Computed values

Compound  Space group  Method  Result
PaCs3O4  Amm2  DFT (r2SCAN)  heat of formation -2.53 eV per atom
GdNaSiS4  Pnma  DFT (PBEsol)  Hubbard-I promotion energy of an f electron into empty conduction states 9.2 eV
PtGd  I4_1/amd  DFT (r2SCAN)  bulk modulus K 109 GPa
Pd4Fe2As  P-4m2  DFT (r2SCAN)  density 9.54 g/cm^3; formation energy with respect to competing phases 126 meV atom⁻¹; cohesive energy per atom 4.22 eV per atom; DOS at the Fermi level 0.55 per eV per atom
CsTlCl2  Fm-3m  hybrid DFT (HSE06)  theoretical direct gap Eg^dir 5.21 eV
Lu2Sr2S5  C2/m  r2SCAN+rVV10  heat of formation -2.36 eV per atom
Zn4RbP3  P4/mmm  DD-r2SCANH with spin-orbit coupling  theoretical energy gap 1.07 eV
ZnRu2Se4S  Pca21  DFT (r2SCAN)  net magnetic moment μ 0.00 Bohr magnetons per atom